Calculated properties

Calculations on an In atom (with a share of the trapped electrons; neighbours O at 2.11, 2.20 and 2.37 Å; nearest metal Zn at 2.81 Å; 2.67 Å from the defect) at an O vacancy holding one H (charge -1; as H on metal; the missing O was bonded to 1 In, 1 Ga and 1 Zn; nearest metals Zn at 1.6 Å, Ga at 2.1 Å, In at 2.7 Å, In at 3.6 Å and In at 3.7 Å) in a-InGaZnO4 (low density, 5.24 g/cc) with r2SCAN (remark: such values missed their lab check, which had only other elements; a learned potential made the glass; metals trap two of the electrons, and in HSE06 such forms are almost never as stable as charge +1; includes a lasting rearrangement of the glass) yield a quadrupole coupling C_Q of ¹¹⁵In of -336 MHz and a field-gradient asymmetry η of 0.68.